Computed values

Task: estimate the r²SCAN+rVV10 result for Tl₃SbO₃ (P3̄, No. 147).
Answer: mean atomic volume 22.1 Å³ per atom

Q: What does r²SCAN give for C14 Laves phase BaMg₂?
A: The ΔE_f is -0.10 eV/atom.
In experiments on it, the formation enthalpy is -6.4 kJ/mol (MgZn2 type (C14), 298 K).

Q: What does r²SCAN give for NaHf₄Sn₂Si (I4/mcm, No. 140) (spin polarization neglected)?
A: The ΔE_f is -0.43 eV/atom.

Task: estimate the RPBE result for the (100) facet of pyrite-type RhTe₂.
Answer: RPBE ΔE_ads(*H) -0.05 eV, CO adsorption energy (RPBE) -0.74 eV and ΔE_H* − ΔE_CO* from RPBE 0.69 eV

Q: What does r²SCAN+rVV10 give for LaYTe₃ (Pnma, No. 62)?
A: The ΔE_f is -1.79 eV/atom.

Task: estimate the r²SCAN+rVV10 result for PbI2 (P4/nmm).
Answer: magnetic moment per atom 0.00 μB/atom

Task: estimate the PBE result for the (110) facet of ScPd₂Ga (Fm3̄m, No. 225).
Answer: vacuum work function 4.01 eV

Q: What does r²SCAN give for YMoC (C2/m)?
A: The ρ is 6.35 g/cm3, the energy above the convex hull of competing phases is 134 meV per atom, the atomisation energy per atom is 6.02 eV/atom and the DOS at the Fermi level is 0.66 per eV per atom.

Q: What does RPBE give for the (0001) surface of ZrV2Ru5Ge2 (R-3m)?
A: The RPBE molecular adsorption energy of N₂ is -1.22 eV.

Task: estimate the HSE06 result for Tl₂Sn₃O₇ (P1̄, No. 2).
Answer: calculated bandgap 2.88 eV

Task: estimate the r²SCAN+rVV10 result for elpasolite Cs₂LiLaCl₆.
Answer: ΔE_f -2.53 eV/atom

Task: estimate the r²SCAN result for TaO(AsO₄) (P2₁2₁2₁, No. 19).
Answer: ΔE_f -2.22 eV/atom

Task: estimate the RPBE result for the (210) facet of NiPtGe (Pnma, No. 62).
Answer: RPBE ΔE_ads(*O) 1.12 eV

Task: estimate the r²SCAN+D4 result for ZrNCl (P4/nmm).
Answer: interlayer slip barrier per unit area 2.48 meV/Å^2 and interlayer sliding barrier (at the harder gap if there are two) 2.48 meV/Å^2

Task: estimate the r²SCANh result for Sr₃H₂(BH₄)₂F₂ (P1̄, No. 2).
Answer: ΔE_f -1.15 eV/atom

Task: estimate the r²SCAN result for LaMo₆Se₈ (R3̄, No. 148).
Answer: ρ 7.00 g/cm3, energy above the convex hull of competing phases -16 meV per atom, atomisation energy per atom 4.76 eV/atom and DOS at the Fermi level 0.51 per eV per atom

Task: estimate the r²SCAN+rVV10 result for BaIn2As2 (P63/mmc).
Answer: ρ 5.75 g/cm3, energy above the convex hull of competing phases 7 meV per atom and atomisation energy per atom 3.53 eV/atom

Q: What does PBEsol give for HfO2: monoclinic HfO2 with 3 O added, in charge state −2, structure f79f4e?
A: The energy change from the start is -0.29 eV.

Q: What does r²SCAN give for Rb₂CdSiO₄ (C222₁, No. 20)?
A: The ρ is 4.49 g/cm3, the energy above the convex hull of competing phases is 24 meV per atom and the atomisation energy per atom is 4.50 eV/atom.

Q: What does RPBE against the same structure give for NaLaTi₂O₆ (P2₁/m, No. 11) (compare: structure)?
A: The DFT-RPBE total energy minus that of the lower structure reported for this attempt is 11 meV per atom.

Task: estimate the r²SCAN+rVV10 result for BaNi₂Ge₂ (I4/mmm, No. 139).
Answer: ρ 6.66 g/cm3, atomisation energy per atom 4.53 eV/atom and DOS at the Fermi level 0.533 per eV per atom

Q: What does DD-r²SCANH give for ScAlO3 perovskite (Pnma)?
A: The calculated bandgap is 7.67 eV.

Task: estimate the r²SCAN result for NASICON-type LiTi₂(PO₄)₃.
Answer: ρ 2.94 g/cm3, energy above the convex hull of competing phases -14 meV per atom and atomisation energy per atom 5.84 eV/atom

Task: estimate the HSE06 result for TlCdAsS₃ (C2/m, No. 12).
Answer: calculated minimum direct band gap 2.45 eV

Task: estimate the PBEsol, at the ground state's structure result for SrAlH₄I (P4/n, No. 85).
Answer: predicted Ce³⁺ 5d level position below the host CBM 1.79 eV

Task: estimate the HSE06 result for Ba₂GeS₄ (P2₁/m, No. 11).
Answer: calculated minimum direct band gap 3.49 eV

Q: What does r²SCAN give for NaLi₃SiO₄ (I4₁/a, No. 88)?
A: The ΔE_f is -2.51 eV/atom.

Task: estimate the r²SCAN+rVV10 result for CuBeBr₃ (C2/m, No. 12).
Answer: ρ 4.29 g/cm3, energy above the convex hull of competing phases 32 meV per atom and atomisation energy per atom 3.28 eV/atom

Task: estimate the r²SCAN result for LaCuSi (I4₁md, No. 109).
Answer: ρ 5.98 g/cm3, energy above the convex hull of competing phases 23 meV per atom, atomisation energy per atom 4.81 eV/atom and DOS at the Fermi level 0.66 per eV per atom

Task: estimate the HSE06 result for luzonite-type Ga₀.₇₅Al₀.₂₅As.
Answer: calculated minimum direct band gap 1.74 eV
As measured, Ga0.75Al0.25As (alloy, F-43m) has a band gap of 1.81 eV (film, 300 K, direct, reflectivity).

Task: estimate the PBE result for YPd2P2 (I4/mmm).
Answer: ΔE_f -0.95 eV/atom

Task: estimate the r²SCAN result for Ac₂O₃ (P3̄m1, No. 164).
Answer: ρ 9.09 g/cm3, energy above the convex hull of competing phases -464 meV per atom and atomisation energy per atom 6.71 eV/atom
In the lab, Ac2O3 (P-3m1) shows a density of 9.19 g/cm³ (printed as specific gravity).